Simulation summary

When the recoil ejection of H2O from the surface of 4.9 nm⁻² single-silanol α-cristobalite SiO$_2$(101) modified by 1.2 nm⁻² HCl (kick along the outward normal to the group H2O as a whole, which has 1 O-Si bond to the surface and whose O lies 1.40 Å below the highest atom, 1.63 nm² cell at 0 K, one trajectory after a recoil of 7.274 eV) is calculated with r2SCAN molecular dynamics (remark: may be off, as the trajectory didn't conserve energy well), the peak restoring force on the H$_2$O group is 5.59 eV/Å, the outward z-displacement of H$_2$O at the point of maximum force is 0.44 angstrom, the H$_2$O desorption angle, measured from the normal as it comes clear is 45 deg, the in-plane translational energy of H$_2$O on leaving the surface is 0.42 eV, the internal kinetic energy of H$_2$O at the moment of escape is 0.08 eV and the kinetic energy of the substrate when the H$_2$O group clears the surface is 1.06 eV.